Within PBE0-D3(BJ)//ωB97X-D3(BJ), the gas-phase dissociation GaMe2(NiPr2) → GaMe2 + NiPr2 (remark: not checked against measurements) is found to have a D_0 of 3.19 eV.